Simulation summary

first intermediate in the aqueous cleavage of the Si-Si bond of SiH(OSiH3)2-SiH3 (a cluster model of silicon's native oxide) by HF2⁻, 3 further explicit waters, etchant at 1 mol/L, associative path; at this point: adduct by ωB97M-V/SMD//B3LYP-D4 -> Si–Si(leaving group) Wiberg bond index 0.90, IAO charge on the central Si atom 1.25 e, IAO atomic charge on the departing Si atom 0.28 e, Wiberg bond index of the newly formed Si–F bond 0.36
ZrO2:(Lu,Ta) in the polar Pca2₁ phase, on 6.25% and 6.25% of cation sites respectively, zero stress, single Zr28Lu2Ta2O64 SQS, single domain, axis 1 ∥ long axis, axis 3 ∥ P (fluorite reference) by DFT-LDA (remark: not checked against measurements) -> C44 86 GPa, C55 93 GPa, C66 130 GPa
free pair of neutral helium and hafnium atoms, state: lowest found, energy reference: free atoms by scalar-relativistic Hartree-Fock (remark: not checked against measurements; lacks spin-orbit coupling, which matters here) -> interaction energy at a separation of 1.2 Å 10.17 eV, interaction energy at a separation of 1.3 Å 6.721 eV, interaction energy at a separation of 1.4 Å 4.482 eV, interaction energy at a separation of 1.5 Å 3.047 eV, interaction energy at a separation of 1.6 Å 2.139 eV, interaction energy at a separation of 1.8 Å 1.212 eV
formation of the NO⁺ fragment ion via e⁻ + Ir(NO) → Ir + NO⁺ + 2e⁻ in the gas phase by PBE0-D3(BJ)//ωB97X-D3(BJ) (remark: not checked against measurements; includes a large, rough spin-orbit shift) -> 0 K thermochemical threshold energy 12.23 eV
C2H6 on W(110) by rev-vdW-DF2 -> length of the longest C-H bond within the adsorbed species 1.11 Å, length of the C–C bond in the adsorbed state 1.52 Å
gas-phase dissociation CH2FCH=CH2⁻ (in loosely held pieces) → CH2FCHCH + H⁻, parent molecule: 3-fluoropropene by ωB97M-V//ωB97X-D3(BJ) (remark: not checked against measurements; the ion is at best metastable) -> 0 K dissociation energy 3.76 eV
solid Mg2(dmamp)2(acac)2, molecular crystal, SG P-1, 1 f.u./primitive cell by PBE0-D4//rev-vdW-DF2 (remark: the same calculation in rev-vdW-DF2 missed its lab check on differences between like compounds; melting and decomposition are ignored; this method overstates metal-organics' vapor pressures, on average over tenfold) -> log10 of the vapor pressure in Pa at 25 °C -1.3, log10 of the vapor pressure in Pa at 100 °C 3.0, log10 of the vapor pressure in Pa at 150 °C 4.9, log10 of the vapor pressure in Pa at 200 °C 6.5, equilibrium sublimation temperature at p = 1 Torr 356 K
gas-phase electron–CH2BrI collision process yielding the CH2I⁺ fragment ion, a neutral Br atom and 2 free electrons by B2GP-PLYP-D3(BJ)//ωB97X-D3(BJ) (remark: this method's mean absolute error is over its lab check's limit) -> 0 K thermochemical threshold energy 10.99 eV
WI3* → WI2* + I* on the Si-terminated tetragonal WSi2(112) surface by rev-vdW-DF2 (remark: this method puts whole depositions too far uphill) -> energy of reaction with all species adsorbed separately -0.16 eV
the aqueous cleavage of the Si-N bond of Si(OH)2-NH in the ring Si(OH)2NH(SiH2NH)2 (a cluster model of silicon nitride) by F⁻, 3 further explicit waters, etchant at 1 mol/L, associative path by PBE0-D3(BJ)/SMD//B3LYP-D4 (remark: this method missed its lab check; in ωB97M-V/SMD it lies below a neighboring minimum, so is no barrier from that side) -> ΔG‡ for Si-N cleavage with H transfer via TS3 measured from the separated reactants at 25 °C 60.7 kJ mol⁻¹
bare monoclinic ZrO2(-111), reaction Zr(Me2amd)* + H(Me2amd)(g) → Zr(Me2amd)2* + H* (on O) (Me2amd = N,N'-dimethylacetamidinate) at a top Zr atom (originally bonded to 6 O), 1.33 nm² cell by HSE06-D3(BJ)//r²SCAN+rVV10 (remark: not checked against measurements; a state may be metastable) -> ligand uptake energy (negative = exothermic) -0.97 eV
short-circuited TaN(111)/Ga0.67Sc0.33N(0001)/TaN(111) capacitor with a wurtzite film and N-terminated electrodes, monodomain ordered-alloy ferroelectric (zigzag minority-cation chains) 8 cation layers thick, B1 TaN constrained to its in-plane lattice, abrupt interfaces by PBEsol on r²SCAN+rVV10 geometries (remark: the same calculation in r2SCAN+rVV10 missed its lab check; the electrode is strained by up to 6.5%; an electrode reconstructed; includes any change in the interface's bonding) -> change in electron Schottky barrier height on polarization reversal (P away from minus toward the electrode) 0.32 eV
SiPh(OMe)3 adsorbed on hydroxylated monoclinic HfO2(-111), with 2.3 terminal OH and 2.3 bridging OH per nm², not dissociated, surface concentration 0.76E14 cm-2 by HSE06-D3//r²SCAN+rVV10 (remark: not checked against measurements) -> adsorption energy, negative when adsorption is favourable -2.42 eV
ordered In0.75Al0.25As [P-43m], O on the As site (OAs), chemically ordered alloy by r²SCAN+rVV10 with HSE06 band edges (remark: spin-orbit coupling matters here, and is left out; this method missed its lab check) -> transition level (+/-) above Ev 0.75 eV, transition level (+/-) below Ec 0.28 eV
P21/c phase of Hf0.5Zr0.5O2, in-plane lattice fixed to the polar phase's (101) plane at -3% biaxial strain, most stable orientation of this phase, one Hf16Zr16O64 special quasirandom structure by DFT (PBEsol) (remark: not checked against measurements; the monoclinic phase is strongly distorted) -> computed band gap 4.18 eV
gas-phase reaction Cu(acac)(thf) → Cu(acac) + THF, acac: acetylacetonato, thf: tetrahydrofuran by a collision-limit estimate on ωB97M(2)//PBE0-D3(BJ) (remark: not checked against measurements) -> log10 of the upper-bound first-order rate constant (s⁻¹) in the high-pressure limit at 200 °C 8.0, log10 of the upper-bound first-order rate constant (s⁻¹) in the high-pressure limit at 300 °C 9.7, log10 of the upper-bound first-order rate constant (s⁻¹) in the high-pressure limit at 400 °C 11.0
the aqueous cleavage of the Si-O bond of Si(OH)3-OAl(OH)3⁻ (a cluster model of a silicate of Al) by H3PO4, 3 further explicit waters, etchant at 1 mol/L, associative path by B3LYP-D4/C-PCM (remark: this method missed its lab check; the metal has fewer neighbors than in many solids, so may react far more easily than its film; the metal may hold too few waters; forms with a further bridge, which can be much lower, were left out) -> ΔG at 25 °C from the lower to the upper of the two points defining the ωB97M-V barrier 86.6 kJ mol⁻¹
gaseous ZnEt2(NH3) by PBE0-D3(BJ) -> coordination bond length Zn-C, central atom to ligand 1.969 Å, coordination bond length Zn-N, central atom to ligand 2.338 Å, intrinsic atomic orbital charge on the central Zn 1.21 e, net Bader charge on the Zn center 0.85 e
polar o-Hf0.5Zr0.5O2 with 9.38% of the cations replaced by Ni and 4.69% of the O sites left vacant as compensation, zero stress, single Zr15Hf14Ni3O61 SQS, single domain, axis 1 ∥ long axis, axis 3 ∥ P (fluorite reference) by r2SCAN meta-GGA (remark: not checked against measurements) -> C11 324 GPa, C22 351 GPa, C33 353 GPa, C23 118 GPa, C13 103 GPa, C12 130 GPa
gas-phase dissociation TaMeCl4⁻ → TaCl4⁻ + CH3 by ωB97M-V//ωB97X-D3(BJ) (remark: not checked against measurements; a ground state's spin is unsure) -> 0 K dissociation energy 2.69 eV
supported Al_6 cluster on bare GaAs(110), minimum-energy surface-parallel geometry by r²SCAN+rVV10 (remark: the flat form isn't level) -> shortest Al-Al bond length in the cluster 2.51 Å, closest contact with a surface As atom 2.48 Å, Hirshfeld net spin population N↑ − N↓ of the cluster 0.0 Bohr magnetons, cluster–support adhesion energy, E_adh (gas-phase cluster fixed in the adsorbed geometry as reference, positive for binding) 9.38 eV
AlMe2Cl adsorbed on bare β-Mo2N(001), not dissociated, surface concentration 0.69E14 cm-2 by r²SCAN+rVV10 (remark: the surface is metastable, as it has a lower form) -> adsorbate net charge from Bader analysis -0.21 e, ΔWF on adsorption -0.07 eV
monoclinic ZrO2 [P21/c], As on O's site, charge 0, spin 1/2, on the O site with 3 Zr at a mean 2.09 Å, about C1 symmetry, nucleus: O with 3 Zr at 2.08 to 2.23 Å, 2.6 Å from the atom with the most spin by HSE06 hybrid DFT (remark: this charge is never the stable one) -> p-orbital spin population in the atom's PAW sphere 0.033 electrons
AlH2(acac)* → AlH2* + acac* on RhAl(110) (Al/Rh termination), acac: acetylacetonate by harmonic transition-state theory on r²SCAN+rVV10//rev-vdW-DF2 (remark: the same calculation in rev-vdW-DF2 missed its lab check on barriers; the barrier may be too low, as DFT didn't follow the whole path) -> log10 of the rate constant of the forward reaction in s⁻¹ at 200 °C -27.9, log10 of the rate constant of the forward reaction in s⁻¹ at 300 °C -20.7, log10 of the rate constant of the forward reaction in s⁻¹ at 400 °C -15.6, log10 of the reverse rate coefficient in s⁻¹ per surface site at 300 °C, for unit coverages of the reacting species -5.7, log10 of the reactive sticking coefficient at 300 °C -6.4
w-GaN:In with In at 50% of cation sites, 0 GPa, Ga24In24N48 quasirandom supercell, single configuration by r2SCAN meta-GGA (remark: the same calculation in r2SCAN+rVV10 missed its lab check) -> εxx^∞ (x ⊥ c) 6.66, εzz^∞ (z ∥ c) 6.86
Al [Fm-3m], vacancy of Al, in the lowest form on its migration path by r2SCAN meta-GGA (remark: the same calculation in PBEsol missed its lab check) -> triply degenerate eigenvalue of the elastic dipole tensor (> 0 for dilatation of the crystal) -2.4 eV
O-site vacancy in amorphous quaternary In–Ga–Zn–O, In:Ga:Zn = 1:3:2, 4 sites averaged, 2 Ga and 1 Zn around the O site, EF at the conduction band minimum, chemical potential referenced to ½O2 by HSE06 hybrid DFT (remark: a learned potential made the glass; not checked against measurements) -> formation energy in charge state +2 4.86 eV
amorphous form of Ga2O3, O atom (bonded to 3 Ga; 2.96 Å from the defect) (the higher in coupling of 2 such) at an O vacancy (charge 0; the missing O was bonded to 3 Ga; nearest metals Ga at 1.3 Å, Ga at 1.7 Å, Ga at 3.0 Å, Ga at 3.2 Å and Ga at 3.3 Å) by r2SCAN meta-GGA (remark: such values missed their lab check; a learned potential made the glass; includes a lasting rearrangement of the glass) -> ¹⁷O quadrupolar coupling constant C_Q 5.81 MHz, electric-field-gradient (EFG) asymmetry η 0.64
three-coordinated Si dangling-bond site (all three neighbours O) near the interface of SiO2 on a Si(001) substrate, interface model 2, 2.6 Å into the amorphous SiO2 from interface 1, total charge 0, reaction: among the atoms of Si• + HCl, a step that breaks H-Cl and Si-H and forms Si-H and Si-Cl by HISS (remark: one path at one site in one model; the dangling bond's spin starts on another atom; not checked against measurements) -> ΔE_rxn 0.23 eV
hydrogenated silicon nitride glass (SiN:H, H atomic fraction 20%) represented by Si44N62H26, reaction Si-H + H2 → Si-H + H2 of one molecule with one Si-H bond, at one 1.48 Å bond picked for a low transition state, with the attacked Si bonded to 1 H and 3 N, and the leaving H to 1 Si, with the molecule beside it, before it reacts by r²SCAN+rVV10 (remark: the glass is a bond-switching model) -> distance between the attacked Si and the leaving H 1.48 Å, distance between the attacked Si and the attacking H of the molecule 6.95 Å, interatomic distance between the reacting molecule's attacking H and the migrating H 0.75 Å, interatomic distance from the departing H to the transferring H 5.19 Å
wurtzite BeO [P63mc], Co on Be's site, in the growth that favours it most, with chemical potentials relative to the elements of 0 eV for Co and -3.52 eV for Be by r²SCAN with HSE06 band edges (remark: an unsure finite-size correction; not checked against measurements) -> formation energy E_f of the defect with charge -3 for a Fermi level at the top of the valence band 25.29 eV
gas-phase reaction SbH2(NCO) → SbH + HNCO by transition-state theory on PBE0-D3(BJ) (remark: not checked against measurements; the products need a change of spin) -> common logarithm of the unimolecular rate coefficient in the high-pressure limit (s⁻¹), 200 °C -8.0, common logarithm of the unimolecular rate coefficient in the high-pressure limit (s⁻¹), 300 °C -4.2, common logarithm of the unimolecular rate coefficient in the high-pressure limit (s⁻¹), 400 °C -1.5